formula	system	method	remark	result
amorphous HfO2 with 6.7 OH per nm²	reaction O-H* + ZrCl4 → O-ZrCl3* + HCl, 1.19 nm² cell, gas at 10 Pa	transition-state theory on rev-vdW-DF2//r²SCAN+rVV10	this method missed its lab check on sticking probabilities; includes a surface proton's move; one patch of a glass that a learned potential made; with estimated vibrations	Arrhenius activation energy of the reaction from the adsorbed state at 250 °C 0.81 eV; log10[k(250 °C)/s⁻¹] for the adsorbed precursor state reacting 5.1; log10(k_rev/s⁻¹) at 250 °C 10.9
clean (110) surface of molybdenum	reaction MoCl5 → MoCl5* (between the inhibitors) at a full inhibitor layer of 1-octanethiol (bound by OctSH → C8H17S* + ½ H2; 5.9 per nm²), less one molecule per cell,, 10 Pa gas pressure, 1.54 nm² cell	transition-state theory on rev-vdW-DF2//r²SCAN+rVV10	not checked against measurements; each molecule is taken to wait as the bound ion; from a constrained structure, not a true saddle; the adsorbed precursor is ionized, so this holds only at about one per cell; the inhibitors move aside, over an unknown barrier; the reference layer relaxed to a lower form; the top may be a constrained point on the way into the layer; with estimated vibrations	Arrhenius activation energy of the reaction from the adsorbed state at 400 °C 1.24 eV; log10[k(400 °C)/s⁻¹] for the adsorbed precursor state reacting 2.9
amorphous Si3N4 surface with 4.3 NH2 nm⁻² and 4.3 NH nm⁻²	reaction N-H* + Hf(NEtMe)4 → N-Hf(NEtMe)3* + HNEtMe (Hf(NEtMe)4 = tetrakis(ethylmethylamido)hafnium) at a full inhibitor layer of acetic acid (bound by AcOH + NH2* → C2H3O2* + NH3; 4.3 per nm²), 10 Pa gas pressure, 1.16 nm² cell	transition-state theory on ωB97M-V//r²SCAN+rVV10	not checked against measurements; crowded by its periodic images; its edge-sharing tetrahedra may be unusually reactive; one patch of a glass that a learned potential made; the slab has a lower form; with estimated vibrations	Arrhenius activation energy of the reaction from the adsorbed state at 250 °C 1.89 eV; log10[k(250 °C)/s⁻¹] for the adsorbed precursor state reacting -8.3
a-SiO2 with a surface OH coverage of 4.1 per nm²	reaction Ru(C6H6)(chd) → Ru(C6H6)* + chd (Ru(C6H6)(chd) = (benzene)(1,3-cyclohexadiene)ruthenium) at a full inhibitor layer of acetic acid (bound by AcOH + OH* → C2H3O2* + H2O; 3.4 per nm²), 10 Pa gas pressure, 1.45 nm² cell	transition-state theory on HSE06-D3(BJ)//r²SCAN+rVV10	not checked against measurements; from a constrained structure, not a true saddle; one patch of a glass that a learned potential made; the constraint may raise the top; the products lie above the transition state; the slab has a lower form; with estimated vibrations	Arrhenius activation energy of the reaction from the adsorbed state at 250 °C 3.14 eV; log10[k(250 °C)/s⁻¹] for the adsorbed precursor state reacting -17.4; log10 of the reactive sticking probability at 250 °C -28.8